Simulation summary

| Compound | Symmetry | Case | Theory | Remark | Result |
|---|---|---|---|---|---|
| La4Ag3Cu | P4/mmm | - | r²SCAN+SOC | - | average DOS within approximately ±0.4 eV of the Fermi level 0.966 states/eV per atom |
| ScPtGa | P-62m | W substituting for Sc, 16.7% W | HSE | - | average DOS within approximately ±0.4 eV of the Fermi level 0.343 states/eV per atom |
| trigonal ZrTaC2 | P3m1, trigonal | - | HSE | - | average DOS within approximately ±0.4 eV of the Fermi level 0.210 states/eV per atom |
| monoclinic Ba4CuPt7 | P2/m, monoclinic | two solute atoms far from each other | WC | - | average DOS within approximately ±0.4 eV of the Fermi level 0.453 states/eV per atom |
| tetragonal Y2Rh5As2 | P4/mmm, tetragonal | - | vdW-DF-C09 | - | average DOS within approximately ±0.4 eV of the Fermi level 0.559 states/eV per atom |
| coldwellite (Pd3Ag2S) | - | neutral Pd on the S site, 24-site supercell | MS-PBEl | - | average DOS within approximately ±0.4 eV of the Fermi level 0.417 states/eV per atom |
| rocksalt HfN | Fm-3m, cubic | Li dopant on a Hf site, 25% Li-doped | WC | - | average DOS within approximately ±0.4 eV of the Fermi level 0.120 states/eV per atom |
| trigonal Hf4Sb2AsP | P-3m1, trigonal | neutral As on the Sb site, 32-site supercell | GGA-PBEsol | doubtful | average DOS within approximately ±0.4 eV of the Fermi level 0.254 states/eV per atom |
| monoclinic W2Nb2V3CrC6 | Pm, monoclinic | - | HSE | - | average DOS within approximately ±0.4 eV of the Fermi level 0.372 states/eV per atom |
| tetragonal Ca2Au4Zn3Sn | P-4m2, tetragonal | neutral missing Zn atom (8-fold site), 30-site supercell | DFT-LDA | - | average DOS within approximately ±0.4 eV of the Fermi level 0.404 states/eV per atom |
| tetragonal Ta4CoSi | I422, tetragonal | - | optB86b-vdW | - | average DOS within approximately ±0.4 eV of the Fermi level 0.848 states/eV per atom |
| tetragonal Mg4Sc5Au | P4/mmm, tetragonal | neutral missing Au atom, 40-site supercell | optB88-vdW | - | average DOS within approximately ±0.4 eV of the Fermi level 1.126 states/eV per atom |
| monoclinic Ru2O5 | C2/c, monoclinic | C dopant on an O site (site 3 of 3), sublattice concentration 1/20 | mBEEF | - | average DOS within approximately ±0.4 eV of the Fermi level 0.578 states/eV per atom |
| Fe7Co5Ni2 | P4/mmm | Pt substituting for Fe (site 4 of 4), 14.3% Pt | DFT-LDA | - | average DOS within approximately ±0.4 eV of the Fermi level 1.098 states/eV per atom; spin polarization near the Fermi level -61.40 %; cell spin magnetic moment 26.38 μ_B; maximum spin magnetic moment on a single atom 2.701 μ_B |
| Nb15Rh | Pm-3m | Zr substituting for Nb (site 4 of 4), 1 in 30 | GGA-PBEsol | - | average DOS within approximately ±0.4 eV of the Fermi level 1.152 states/eV per atom |
| monoclinic Ag5CuAl4 | Pm, monoclinic | Mg dopant on an Ag site (site 4 of 5), sublattice concentration 1/20 | HSE | - | average DOS within approximately ±0.4 eV of the Fermi level 0.227 states/eV per atom |
| tetragonal SrFe2P4 | I4/mmm, tetragonal | Se dopant on a P site, sublattice concentration 1/16 | HSE | - | average DOS within approximately ±0.4 eV of the Fermi level 0.367 states/eV per atom |
| α-Ti | P63/mmc, hexagonal | substitutional Zn atom, sublattice concentration 1/36 | r²SCAN+rVV10 | - | average DOS within approximately ±0.4 eV of the Fermi level 1.091 states/eV per atom |
| cubic HfZrMoRh | F-43m, cubic | Ag dopant on a Rh site, sublattice concentration 1/8 | r²SCAN | - | average DOS within approximately ±0.4 eV of the Fermi level 0.744 states/eV per atom |
| tetragonal RhPt4Al5 | P4/m, tetragonal | neutral missing Al atom (14-fold site), 30-site supercell | GGA-PBEsol | - | average DOS within approximately ±0.4 eV of the Fermi level 0.440 states/eV per atom |
| orthorhombic Pd8AuZn2 | Immm, orthorhombic | Cd dopant on a Zn site, sublattice concentration 1/6 | GGA-PBEsol | - | average DOS within approximately ±0.4 eV of the Fermi level 0.958 states/eV per atom |
| Ba2CuZn3Sn4 | C222 | - | GGA-PBEsol | - | average DOS within approximately ±0.4 eV of the Fermi level 0.318 states/eV per atom |
| monoclinic Sr2Au2Ge3 | P21/m, monoclinic | neutral Au self-interstitial, 28-site supercell | vdW-DF3-opt1 | - | average DOS within approximately ±0.4 eV of the Fermi level 0.346 states/eV per atom |
| tetragonal WGe2 | I4/mmm, tetragonal | - | DFT-LDA | - | average DOS within approximately ±0.4 eV of the Fermi level 0.271 states/eV per atom |